Crystal  System  Method  Remark  Core-level Mo 3d5/2 binding energy (from the Fermi level, calibrated to one measured line) [eV]  Core-level Mo 3d5/2 binding-energy shift (relative to the substrate's own line) [eV]
adsorbate-free Mo (110) facet  surface Mo atom (bonded to 10 Mo, and to Cl of the adsorbate; level with the adsorbate-free surface's top heavy atom; one of 7 alike) beside the adsorbed product of the step WCl5 → WCl4* + Cl*, surface concentration Γ = 0.89 nm⁻²  PBEsol ΔSCF on r²SCAN+rVV10 geometries  its lab check passed, but had no case like this; the product may have lower forms  227.70  -0.19